First-principles data

Task: estimate the HSE06 hybrid DFT result for Ra2NdCu2NbO8 in P4/mmm (remark: 4f levels left out).
Answer: calculated band gap 2.5 eV

Task: estimate the r2SCAN meta-GGA result for CsP2AtO8 in C2/m.
Answer: electrons per atom (filled shells, O 2p) 5.0 and band centre from the valence band top (filled shells, O 2p) -2.81 eV

Q: What does r2SCAN+U give for NaMn6(P3O10)(P2O7)2 in P2_1/m?
A: The distance to the next valence band of its spin is 0.00 eV.

Task: estimate the r2SCAN+rVV10 result for C10H21NO7Zn in P-1.
Answer: mean Bader charge (N) -1.11 e, mean Bader charge (H) 0.13 e, mean Bader charge (Zn) 1.36 e, mean Bader charge (C) 0.57 e and mean Bader charge (O) -1.24 e

Q: What does r2SCAN meta-GGA give for Ba2SrRhO6 in C2/m?
A: The distance to the next valence band of its spin is 0.01 eV.

Task: estimate the r2SCAN+rVV10 result for Hg2ReO5 in P-1.
Answer: mean Bader basin volume (Hg) 22.2 Å³, mean Bader basin volume (Re) 11.7 Å³ and mean Bader basin volume (O) 16.2 Å³

Task: estimate the r2SCAN meta-GGA result for Ni6PdPt5 in Immm.
Answer: magnetisation 0.57 T and spin polarisation at Fermi level -65 %

Q: What does r2SCAN+rVV10 give for C8H9NO9Zn in P-1?
A: The gap slope with pressure is -34.5 meV/GPa, the calculated gap slope with log volume is 0.92 eV, the calculated least direct gap slope with log volume is 1.35 eV and the hydrostatic bulk modulus is 26.6 GPa.